First-principles data

* orthorhombic ZrRhPd [Cmmm]: DFT-r2SCAN unscreened plasma energy of free electrons 3.85 eV, least unscreened plasma energy over polarisations 3.34 eV, lowest plasmon 10.20 eV, sunlight absorbed by an opaque piece 45 %, daylight through a 10 nm film 16 %, width of hyperbolic range 0.00 eV
* monoclinic Cu<sub>2</sub>Ag<sub>2</sub>AuZn<sub>2</sub> [C2/m]: DFT-r2SCAN unscreened plasma energy of free electrons 8.26 eV, least unscreened plasma energy over polarisations 7.59 eV, plasmonic quality −ε1/ε2 at 633 nm 4.9, sunlight absorbed by an opaque piece 17 %, daylight through a 10 nm film 52 %, width of hyperbolic range 0.00 eV
* Mo2SiP [Imm2]: DFT-r2SCAN unscreened plasma energy of free electrons 4.25 eV, least unscreened plasma energy over polarisations 3.42 eV, lowest plasmon 21.88 eV, sunlight absorbed by an opaque piece 50 %, daylight through a 10 nm film 23 %, width of hyperbolic range 0.00 eV
* tetragonal Sr<sub>2</sub>Pt<sub>4</sub>Zn<sub>3</sub>Sb [P-4m2]: DFT-r2SCAN unscreened plasma energy of free electrons 4.15 eV, least unscreened plasma energy over polarisations 2.80 eV, lowest plasmon 11.89 eV, plasmonic quality −ε1/ε2 at 633 nm 0.46, sunlight absorbed by an opaque piece 37 %, daylight through a 10 nm film 30 %
* orthorhombic CaCu<sub>2</sub>In [Pnma]: DFT-r2SCAN unscreened plasma energy of free electrons 3.64 eV, least unscreened plasma energy over polarisations 3.24 eV, lowest plasmon 11.22 eV, plasmonic quality −ε1/ε2 at 633 nm 0.62, sunlight absorbed by an opaque piece 34 %, daylight through a 10 nm film 27 %
* tetragonal Ti<sub>2</sub>Au<sub>6</sub>Al [P4<sub>2</sub>/mnm]: DFT-r2SCAN unscreened plasma energy of free electrons 3.11 eV, least unscreened plasma energy over polarisations 2.85 eV, lowest plasmon 10.98 eV, sunlight absorbed by an opaque piece 46 %, daylight through a 10 nm film 31 %, width of hyperbolic range 0.00 eV
* rhombohedral Ca<sub>2</sub>PdAl<sub>3</sub> [R-3m]: DFT-r2SCAN unscreened plasma energy of free electrons 5.03 eV, least unscreened plasma energy over polarisations 4.66 eV, lowest plasmon 13.19 eV, plasmonic quality −ε1/ε2 at 633 nm 0.65, sunlight absorbed by an opaque piece 33 %, daylight through a 10 nm film 30 %
* La2Cu3Au [Fmmm]: DFT-r2SCAN unscreened plasma energy of free electrons 4.69 eV, least unscreened plasma energy over polarisations 4.02 eV, lowest plasmon 11.62 eV, plasmonic quality −ε1/ε2 at 633 nm 1.7, sunlight absorbed by an opaque piece 33 %, daylight through a 10 nm film 51 %
* trigonal La<sub>2</sub>Au<sub>6</sub>Ga [P-3m1]: DFT-r2SCAN unscreened plasma energy of free electrons 4.43 eV, least unscreened plasma energy over polarisations 4.31 eV, lowest plasmon 11.35 eV, plasmonic quality −ε1/ε2 at 633 nm 0.49, sunlight absorbed by an opaque piece 34 %, daylight through a 10 nm film 28 %
* tetragonal Zr<sub>2</sub>MnZn [P4/mmm]: DFT-r2SCAN unscreened plasma energy of free electrons 3.68 eV, least unscreened plasma energy over polarisations 2.33 eV, lowest plasmon 15.52 eV, plasmonic quality −ε1/ε2 at 633 nm 0.00, sunlight absorbed by an opaque piece 44 %, daylight through a 10 nm film 27 %
* Mg2PdPt3Si4 [P-4m2]: DFT-r2SCAN unscreened plasma energy of free electrons 5.13 eV, least unscreened plasma energy over polarisations 4.95 eV, lowest plasmon 18.98 eV, plasmonic quality −ε1/ε2 at 633 nm 0.33, sunlight absorbed by an opaque piece 35 %, daylight through a 10 nm film 29 %
* ScPdZnAl [F-43m]: DFT-r2SCAN unscreened plasma energy of free electrons 4.81 eV, lowest plasmon 14.35 eV, plasmonic quality −ε1/ε2 at 633 nm 0.63, sunlight absorbed by an opaque piece 44 %, daylight through a 10 nm film 38 %, mean interband ε2 from 800 to 2500 nm 26
* orthorhombic Mn<sub>2</sub>Co<sub>3</sub>Zn<sub>3</sub> [Pmmm]: DFT-r2SCAN unscreened plasma energy of free electrons 4.91 eV, least unscreened plasma energy over polarisations 4.33 eV, lowest plasmon 14.42 eV, plasmonic quality −ε1/ε2 at 633 nm 0.24, sunlight absorbed by an opaque piece 38 %, daylight through a 10 nm film 24 %
* tetragonal AgAu<sub>2</sub>Zn<sub>2</sub> [P4/mbm]: DFT-r2SCAN unscreened plasma energy of free electrons 7.14 eV, least unscreened plasma energy over polarisations 6.67 eV, lowest plasmon 10.28 eV, plasmonic quality −ε1/ε2 at 633 nm 0.87, sunlight absorbed by an opaque piece 24 %, daylight through a 10 nm film 22 %
* LiMgPb2 [P4/mmm]: DFT-r2SCAN unscreened plasma energy of free electrons 8.84 eV, least unscreened plasma energy over polarisations 8.77 eV, lowest plasmon 3.02 eV, width of clear window above plasmon 0.00 eV, plasmonic quality −ε1/ε2 at 633 nm 6.5, sunlight absorbed by an opaque piece 12 %
* trigonal Nb<sub>3</sub>VC<sub>2</sub>P<sub>2</sub> [P3m1]: DFT-r2SCAN unscreened plasma energy of free electrons 4.47 eV, lowest plasmon 22.04 eV, sunlight absorbed by an opaque piece 43 %, daylight through a 10 nm film 24 %, width of hyperbolic range 0.00 eV, mean interband ε2 from 800 to 2500 nm 37
* Sc2PdO [C2/m]: DFT-r2SCAN unscreened plasma energy of free electrons 2.81 eV, least unscreened plasma energy over polarisations 1.97 eV, lowest plasmon 10.04 eV, plasmonic quality −ε1/ε2 at 633 nm 0.19, sunlight absorbed by an opaque piece 51 %, daylight through a 10 nm film 48 %
* tetragonal La<sub>2</sub>Pd<sub>4</sub>GaSn<sub>3</sub> [P-4m2]: DFT-r2SCAN unscreened plasma energy of free electrons 4.33 eV, least unscreened plasma energy over polarisations 3.44 eV, lowest plasmon 12.59 eV, plasmonic quality −ε1/ε2 at 633 nm 0.45, sunlight absorbed by an opaque piece 40 %, daylight through a 10 nm film 40 %
* monoclinic LaIn<sub>2</sub>SnTe<sub>4</sub> [P2/m]: r²SCAN+rVV10 unscreened plasma energy of free electrons 2.39 eV, least unscreened plasma energy over polarisations 1.83 eV, lowest plasmon 13.83 eV, sunlight absorbed by an opaque piece 55 %, daylight through a 10 nm film 24 %, width of hyperbolic range 0.00 eV
* Au2PdIn [F-43m]: DFT-r2SCAN unscreened plasma energy of free electrons 8.43 eV, plasmonic quality −ε1/ε2 at 633 nm 2.7, sunlight absorbed by an opaque piece 23 %, daylight through a 10 nm film 55 %, mean interband ε2 from 800 to 2500 nm 4.5
* cubic VW [Pm-3m]: DFT-r2SCAN unscreened plasma energy of free electrons 7.79 eV, lowest plasmon 12.11 eV, sunlight absorbed by an opaque piece 35 %, daylight through a 10 nm film 18 %, mean interband ε2 from 800 to 2500 nm 24
* orthorhombic La<sub>2</sub>Rh<sub>3</sub>Ga<sub>2</sub> [Cmcm]: DFT-r2SCAN unscreened plasma energy of free electrons 2.73 eV, least unscreened plasma energy over polarisations 1.85 eV, lowest plasmon 11.71 eV, plasmonic quality −ε1/ε2 at 633 nm 0.06, sunlight absorbed by an opaque piece 42 %, daylight through a 10 nm film 22 %
* PuSn3 [Pm-3m]: DFT-r2SCAN unscreened plasma energy of free electrons 3.79 eV, lowest plasmon 14.01 eV, plasmonic quality −ε1/ε2 at 633 nm 0.52, sunlight absorbed by an opaque piece 30 %, daylight through a 10 nm film 15 %, mean interband ε2 from 800 to 2500 nm 68
* tetragonal Mg<sub>3</sub>Rh<sub>4</sub>Ge [P4/mmm]: DFT-r2SCAN unscreened plasma energy of free electrons 5.71 eV, least unscreened plasma energy over polarisations 5.50 eV, lowest plasmon 18.34 eV, plasmonic quality −ε1/ε2 at 633 nm 0.15, sunlight absorbed by an opaque piece 41 %, daylight through a 10 nm film 27 %